DFT (PBEsol) gives an ordered alloy with Ga substituting for 1 of 16 Si atoms in Si (silicon) (space group Fd3̄m, No. 227) (neutral Si15Ga cell of symmetry F-43m, in tension along [111], other stresses relaxed) (remark: not checked against measurements; earlier instabilities weren't tested) an ideal tensile strength (first maximum of the true stress) of 19.7 GPa, a critical engineering strain εc at peak tensile stress of 20 % and a change in ideal tensile strength relative to the pure host of -2.4 %.

r2SCAN meta-GGA predicts that an ordered alloy with Ga substituting for 1 of 8 Al atoms in AlN (aluminum nitride) (space group P6₃mc, No. 186) (wurtzite structure, neutral Al7GaN8 cell of symmetry P3m1, in tension along [0001], other stresses relaxed) (remark: not checked against measurements; earlier instabilities weren't tested) has an ideal tensile strength (first maximum of the true stress) of 41.4 GPa, a critical engineering strain εc at peak tensile stress of 15 % and a change in ideal tensile strength relative to the pure host of -3.0 %.

r2SCAN meta-GGA predicts that an ordered alloy with Cd substituting for 1 of 8 Ga atoms in GaAs (gallium arsenide) (space group F4̄3m, No. 216) (neutral Ga7CdAs8 cell of symmetry F-43m, in tension along [111], other stresses relaxed) (remark: not checked against measurements; earlier instabilities weren't tested) has an ideal tensile strength (first maximum of the true stress) of 11.7 GPa, a critical engineering strain εc at peak tensile stress of 15 % and a change in ideal tensile strength relative to the pure host of -10.9 %.

r2SCAN meta-GGA predicts that Ru (ruthenium) (space group P6₃/mmc, No. 194) (in tension along [0001], other stresses relaxed) (remark: this method missed its lab check; in r2SCAN an instability sets in before the peak) has an ideal tensile strength (first maximum of the true stress) of 53.2 GPa and an ideal strength normalized by Young's modulus of 0.090.

DFT (PBEsol) predicts that Rh (rhodium) (space group Fm3̄m, No. 225) (under a constant hydrostatic tension of 2 GPa, in tension along [111], other stresses relaxed, stress and strain counted from the hydrostatic state) (remark: not checked against measurements; in r2SCAN an instability sets in before the peak) has an ideal tensile strength (first maximum of the true stress) of 41.3 GPa and a critical engineering strain εc at peak tensile stress of 20 %.

DFT (PBEsol) gives Ge (space group Fd-3m) (in tension along [211], other stresses relaxed) (remark: the same calculation in r2SCAN missed its lab check) an ideal tensile strength (first maximum of the true stress) of 13.2 GPa.